compound & case & method & remark & isotropic part of the ¹¹⁵In hyperfine interaction [MHz] & ¹¹⁵In dipolar hyperfine coupling T (A∥ = A$_{iso}$ + 2T) [MHz] \\
\hline
c-indium sesquioxide & osmium-on-indium substitution (OsIn), charge +2, spin 3/2, on the In site with 6 O at a mean 2.18 Å, about S6 symmetry, nucleus: In with 6 O at 2.10 to 2.33 Å, 3.37 Å from the atom with the most spin, mean of 6 alike & r2SCAN on HSE06 geometries & the isotropic part lacks core polarization & 70.2 & 2.87 \\